Computed values

formula & space group & system & functional & formation energy [eV] \\
\hline
rutile VO2 & P42/mnm & neutral O vacancy, 24-atom cell, O-rich & DFT (LDA) & 4.33 \\